First-principles data

[SevenNet-l3i5+D3(BJ) (machine-learned potential)] YSc₂In₃N₆ (space group C2/m) (remark: without LO-TO splitting): highest phonon wavenumber at q = 0 (without LO–TO splitting) = 589 cm⁻¹